Calculated properties

Task: estimate the r²SCAN result for N<sub>O</sub> (next to 2 Cd, 1 Ga and 1 In) in monoclinic CdInGaO<sub>4</sub> (Cm) (substituted fraction x = 1/16).
Answer: calculated widest DOS gap near the Fermi level E<sub>F</sub> 0.701 eV and calculated E<sub>gap</sub> (HOMO-LUMO) 0.701 eV

Q: What does r²SCAN-L give for alpha-TeO2 (P41212)?
A: The calculated widest DOS gap near the Fermi level E<sub>F</sub> is 3.140 eV and the calculated E<sub>gap</sub> (HOMO-LUMO) is 3.140 eV.
In the lab, it shows an optical gap of 3.75 eV (α).

Q: What does PBE0 give for orthorhombic MgInBr<sub>3</sub> (Pnma)?
A: The calculated widest DOS gap near the Fermi level E<sub>F</sub> is 3.419 eV and the calculated E<sub>gap</sub> (HOMO-LUMO) is 3.419 eV.

Q: What does HSE06 give for As<sub>Al</sub> in cubic AlN (aluminium nitride) (Fm-3m) (substituted fraction x = 1/27)?
A: The calculated widest DOS gap near the Fermi level E<sub>F</sub> is 4.464 eV and the calculated E<sub>gap</sub> (HOMO-LUMO) is 4.464 eV.
Experimentally, undoped AlN (P63mc) has a band gap of 6.3 eV (direct).